{"formula": "CoLaGe2", "sg": "R-3m", "case": "element: Co", "xc": "r²SCAN, with a core hole", "site-averaged cobalt 2p3/2 XPS binding energy calculated with a core hole [eV]": 777.71, "maximum Co 2p3/2 BE difference between sites [eV]": 0.00}